a-InGaZnO4 obtained at a quenching rate of 3 K ps⁻¹, O atom (bonded to 1 In and 2 Ga; 3.15 Å from the defect) at an O vacancy (charge 0; the missing O was bonded to 1 In and 2 Ga; nearest metals Ga at 1.5 Å, Ga at 1.7 Å, In at 2.4 Å, In at 3.2 Å and Ga at 3.6 Å)
functional: DFT (r2SCAN)
remark: not checked against measurements; a learned potential made the glass; with the core hole its sign may differ
initial-state O 1s core-level binding energy shift relative to the O average in the defect-free film: 0.14 eV
defect-induced initial-state shift in the O 1s binding energy of the same atom: -0.05 eV